Simulation summary

According to DFT-HSE06, the N_i–O_i pair in 4H-carborundum (P6_3mc) (4H polytype, charge +2, spin 1/2, about Cs symmetry, nucleus: C with 1 N at 1.43 Å, 1 O at 1.43 Å and 2 Si at 1.90 Å, 1.43 Å from the atom with the most spin) has a carbon-13 contact hyperfine coupling of -12.3 MHz, an anisotropic ¹³C HFC A_aniso (A∥ = A_iso + 2A_aniso) of 12.3 MHz, a N↑ − N↓ in the atom's Voronoi cell of 0.093 electrons and a p-projected spin magnetization within the atom's PAW sphere of 0.049 electrons.